DFT results

an O vacancy with added H near the interface of orthorhombic Hf0.5Zr0.5O2(100) on amorphous SiO2, 1.9 Å into the amorphous SiO2 from interface 1 by hybrid DFT (HSE06) (remark: one site in one model; not checked against measurements) → binding energy (positive if bound) relative to interstitial H 2.8 Å into the amorphous SiO2 (Fermi level at the CBM of orthorhombic Hf0.5Zr0.5O2) 0.51 eV